Calculated properties

PBEsol gives SrHgSi in P63/mmc a lowest optical phonon at the zone centre (negative if imaginary) of 42.27 cm⁻¹.

rVV10 gives GaSb3SeTe5 in Pm a lowest optical phonon at the zone centre (negative if imaginary) of 21.34 cm⁻¹.

PET-MAD-S 1.6 (machine-learned potential) gives Cu2Ga2STe3 in C2 (ε_biax = +2% in the (001) plane, all other strains zero) a lowest optical phonon at the zone centre (negative if imaginary) of 63.52 cm⁻¹.

r2SCAN gives LaCu2InO4 in P-3m1 (biaxially strained by +1.5% in the (0001) plane) a lowest optical phonon at the zone centre (negative if imaginary) of 29.44 cm⁻¹.